monoclinic ZrO2 (space group P21/c), Ni on Zr's site, charge -2, spin 1, about C1 symmetry, nucleus: Ni with 5 O at 1.98 to 2.27 Å, part of the defect and with the most spin by PBEsol on HSE06 geometries (remark: transition-metal guests' couplings missed their lab check; the orbital term is left out, and may be large) → b(⁶¹Ni) (A∥ = a$_{iso}$ + 2b) 4.59 MHz
anatase titania, Ni$_{Ti}$ center, charge -1, spin 1/2, about D2d symmetry, nucleus: Ni with 6 O at 1.85 to 1.99 Å, part of the defect and with the most spin by r2SCAN on HSE06 geometries (remark: transition-metal guests' couplings missed their lab check; the orbital term is left out, and may be large) → b(⁶¹Ni) (A∥ = a$_{iso}$ + 2b) 70.6 MHz
A-type lanthana, Ni$_{La}$ center, charge -1, spin 1, about C3v symmetry, nucleus: Ni with 4 O at 2.00 to 2.03 Å, part of the defect and with the most spin by r2SCAN on HSE06 geometries (remark: transition-metal guests' couplings missed their lab check; the orbital term is left out, and may be large) → b(⁶¹Ni) (A∥ = a$_{iso}$ + 2b) 1.44 MHz